Computed values

| compound | space group | system | method | specific surface energy [J m-2] |
|---|---|---|---|---|
| NbW2Mo | F-43m, No. 216 | (110)-oriented surface, 4.5 Å film | MACE-MPA-0 (machine-learned potential) | 2.71 |